Calculated properties

Li6Ni3Fe5CrO15 in P-1 was studied in r2SCAN+U, where its volume equals 9 Å³/atom.
Within r2SCAN+rVV10, Ag₃Ga₂P₃ in Pm, No. 6 is found to have an energy of formation of -0.2 eV/atom.
Within r2SCAN+rVV10, TaIr in Cmcm, No. 63 is found to have an energy of formation of -0.6 eV/atom.
InTiO₃ in P1̄, No. 2 was studied in r2SCAN+U, where its density equals 5.91 g/cm³ and its energy above competing phases equals 120 meV/atom.
Within r2SCAN, VSn₄ in Cmmm, No. 65 is found to have a density of 7.04 g/cm³, a cohesive energy of 3.57 eV/atom and a states at Fermi level of 0.10 per eV per atom.
Within HSE06, La₂CuTiO₆ in C2/c, No. 15 is found to have a calculated least direct gap of 3.23 eV, a density of 6.35 g/cm³ and an energy above competing phases of 76 meV/atom.
Co6O7 in C2/m was studied in r2SCAN+U+rVV10, where its energy of formation equals -1.1 eV/atom.
Within r2SCAN+rVV10, MgZnNiPtS₄ in P4/nmm, No. 129 is found to have a calculated band gap of 0.0 eV.
Hf₃MoAs₆ in P2₁/m, No. 11 was studied in r2SCAN+rVV10, where its density equals 9.87 g/cm³, its energy above competing phases equals 82 meV/atom, its cohesive energy equals 5.19 eV/atom and its states at Fermi level equals 0.25 per eV per atom.
LaCo₂AlO₅ in P1, No. 1 was studied in r2SCAN+U, where its net moment equals 0.1 μB/atom.
Within r2SCAN+rVV10, Zn₂AlO₂(AsO₄) in P2₁/m, No. 11 is found to have a density of 5.29 g/cm³, an energy above competing phases of 55 meV/atom and a cohesive energy of 4.72 eV/atom.
Within r2SCAN, Na₄Mn₂Sc₃RhO₁₀ in Cm, No. 8 is found to have a shear modulus of 71 GPa and a Young's modulus of 179 GPa.